DFT results

PBE0 gives NaLiTiTeO6 in R3 (remark: doubtful: it includes the strain energy of another functional's geometry) a mixing energy relative to Na2TiTeO6 and Li2TiTeO6 in the R3 structure of 0.949 meV per atom.